## GaN/InₓAl₁₋ₓN (x = 0.375) on a (101̄0) ZnO substrate
HSE06 + SOC results
remark: the electron barrier from the first layer into the second missed its lab check
conduction-band edge of In₀.₃₇₅Al₀.₆₂₅N above that of GaN: -0.338 eV

## SrZn₂(AsO₄)₂ (space group P2₁/c, #14), As-site vacancy, site 4e at 0.45 0.7 0.06
r2SCAN with HSE06 band edges results
trap level E_t − E_v (3+/2+): 0.75 eV
trap depth E_c − E_t (3+/2+): 4.33 eV